Calculated properties

Formula  Symmetry  System  Method  Remark  Surface energy [J/m2]
Ni$_{2}$SnSb  Pmmn, orthorhombic  (001) facet, 13.5 Å thin film  HISS+SOC  doubtful: it includes the strain energy of another functional's geometry  1.24
Fe2CoNi3  P-3m1  (10-10) surface, 6.4 Å film  HSE06 hybrid DFT  doubtful: it includes the strain energy of another functional's geometry  1.62
Zr$_{2}$AuAl$_{2}$  P4/mbm, tetragonal  (100) facet, 13.1 Å thin film  PET-OMat-S (machine-learned potential)  -  1.71
VNi5  Cmmm  (100) surface, 5.2 Å film  HSE06 hybrid DFT  doubtful: it includes the strain energy of another functional's geometry  2.60
Ta$_{3}$Al$_{2}$C  P4$_{1}$32, cubic  (001) facet, 7.0 Å thin film  MS1  doubtful: it includes the strain energy of another functional's geometry  2.90
KSr2RuO5  Immm  (100) surface, 7.7 Å film  MACE-MPA-0 (machine-learned potential)  not the ground state  0.70
ScAl$_{2}$Si$_{2}$  P$\bar{3}$m1, trigonal  (0001) facet, 18.5 Å thin film  r2SCAN meta-GGA  -  1.00
Sc4AsS3  I4/mmm  (100) surface, 5.2 Å film  PET-OMAD-S (machine-learned potential)  -  0.65
LaIrPtSi$_{2}$  P4/nmm, tetragonal  (100) facet, 6.3 Å thin film  mBEEF  doubtful: it includes the strain energy of another functional's geometry  1.61
CsYCdBr$_{6}$  P312, trigonal  (11$\bar{2}$0) facet, 10.7 Å thin film  r2SCAN+SOC  doubtful: it includes the strain energy of another functional's geometry  0.19
Sc$_{3}$AsTe$_{3}$  P2$_{1}$/m, monoclinic  (010) facet, 9.9 Å thin film  DFT-LDA  doubtful: it includes the strain energy of another functional's geometry  0.87
Sr2AgAl  P21/m  (010) surface, 9.3 Å film  HSE06 hybrid DFT  doubtful: it includes the strain energy of another functional's geometry  0.63
Cd$_{4}$HgS$_{4}$Te  Cm, monoclinic  (010) facet, 6.3 Å thin film  HSE06 hybrid DFT  -  0.34
YbFeGe  C2/m, monoclinic  (010) facet, 6.1 Å thin film  DFT (PBEsol)  -  1.53
Rh$_{2}$Co$_{5}$  R$\bar{3}$m, rhombohedral  (11$\bar{2}$0) facet, 3.8 Å thin film  DFT (PBEsol)  -  2.72
BPSe$_{4}$  I$\bar{4}$, tetragonal  (100) facet, 11.2 Å thin film  r2SCAN meta-GGA  -  0.32